First-principles data

At the rev-vdW-DF2 level, AgBiNCl (space group R3m) (at a pressure of 0.5 GPa) shows an a-axis length of 3.625 Å, a c-axis length of 20.44 Å, a mass density of 7.843 g/cm^3, an average nearest-neighbour interatomic distance of 2.512 Å, a min. Cl–1NN distance of 2.703 Å and a longest Cl bond length in the first coordination shell of 2.703 Å.